Computed values

Within r2SCAN+rVV10, Cr2Si [Pnma] is found to have a volume per atom of 13.1 Å³/atom.

Within r2SCAN, CuV8O20 [P-1] is found to have a volume per atom of 12.4 Å³/atom.

ZnAl2SnO6 [Cm] was studied in r2SCAN+rVV10, where its volume per atom equals 10.2 Å³/atom.

Sr2MnZrO6 [Fm-3m] was studied in r2SCAN+U, where its volume per atom equals 12.4 Å³/atom.

Be2AlGe2N5 [P21] was studied in r2SCAN, where its volume per atom equals 9.5 Å³/atom.

Within r2SCAN+U+rVV10, KFeH4P4O14 [P-1] is found to have a volume per atom of 11.2 Å³/atom.

Within r2SCAN, AgNbO4 [P21/m] is found to have a volume per atom of 12.6 Å³/atom.

ScZr4Ti3Fe16 [P-43m] was studied in PBEsol, where its volume per atom equals 13.2 Å³/atom.